Calculated properties

We ran r²SCAN+rVV10 on hexafluoroacetylacetone (enol) adsorbed on bare Co(0001) (molecular adsorption, coverage 0.68 nm⁻²) and found that its adsorbate net charge from Bader analysis is -1.22 e, its change in work function on adsorption (ΔΦ) is -0.07 eV and its adsorbate spin magnetic moment from Hirshfeld partitioning (absolute value) is 0.12 Bohr magnetons.
We ran rev-vdW-DF2//r²SCAN+rVV10 on the removal of one surface atom as GeH(g) on initially bare Si0.5Ge0.5(100), with buckled dimers (p(2×2)), after adsorbing 3.3 HCl per nm² (simulation cell with a 1.23 nm² cross-section parallel to the surface) (remark: not checked against measurements; an upper bound; one random arrangement of the alloy) and found that its removal energy at the easiest site found, with any ligands taken from the surface is 5.24 eV.
When the •Ge≡Ge3 defect near the GeO₂/Ge(001) interface (1.5 Å into the Ge from interface 2, total charge 0, reaction: Ge• + H2 → Ge-H + H) is calculated with r²SCAN + harmonic transition-state theory (remark: one path at one site in one model; the released atom ends up bonded, not free; only H's modes are counted; no tunnelling; not checked against measurements), the factor by which the reverse reaction is faster with hydrogen than with deuterium at 125 °C is 2.8 and the factor by which the reverse reaction is faster with hydrogen than with deuterium at 400 °C is 1.9.
We ran HSE06 ΔSCF on r²SCAN geometries on an O atom (neighbours Zn at 2.02 Å (which has 4 O), In at 2.06 Å (5 O), In at 2.16 Å (4 O), In at 2.24 Å (6 O)) in amorphous In-Zn-O with In:Zn = 2:1 (sample 1, generated by quenching, no defect introduced) (remark: not checked against measurements; a learned potential made the glass) and found that its ΔBE(O 1s) relative to the O mean in the defect-free film is 0.02 eV.